Compound	Space group	System	Method	Remark	Result
Ag3PSe4	Pmn21	Te substituting for Ag (site 1 of 2), 1 in 12	DFT-r2SCAN	-	mean distance between the dopant and its 6 nearest neighbours 3.064 Å; relative variation of the volume per atom 2.069 %
AlIn₂Sc₃N₆	Amm2	Pb on the In site (PbIn) (site 2 of 2), 8.33% Pb doping	DFT-r2SCAN	doubtful: the k-mesh, or the interpolation on it, may be too coarse	mean distance between the dopant and its 6 nearest neighbours 2.302 Å
NbTi₂Zr₃N₆	P3m1	Sb on the Nb site (SbNb), 1 of 4 replaced	DFT-r2SCAN	doubtful: the cells may differ in a second way, such as a distortion that only some of them made, so their differences needn't come from the stated change	mean distance between the dopant and its 6 nearest neighbours 2.242 Å
Cs2SiH6	Fm-3m	Ga substituting for Si, 1 in 8	DFT-r2SCAN	doubtful	mean distance between the dopant and its 6 nearest neighbours 1.718 Å
Ni₂SiO₄ spinel	-	P on the Ni site (PNi), 1 of 8 replaced	DFT-r2SCAN	doubtful: a label or description may not fit the structure that was computed	mean distance between the dopant and its 6 nearest neighbours 2.190 Å
VCa₆O₈	Fm-3m	Cu on the Ca site (Cu(Ca)), 1 of 12 replaced	DFT-PBEsol	-	mean distance between the dopant and its 6 nearest neighbours 2.370 Å; relative variation of the volume per atom -1.253 %
cubic NiRbF₃	-	Li on the Ni site (LiNi), 1 of 6 replaced	DFT-r2SCAN	doubtful: the run may have ended in a false, metastable or unconverged electronic or spin state	mean distance between the dopant and its 6 nearest neighbours 2.136 Å
Sn₂MoHfSe₈	-	Bi on the Sn site (BiSn) in a sheet, 1 of 6 replaced	DFT-r2SCAN	-	mean distance between the dopant and its 6 nearest neighbours 2.883 Å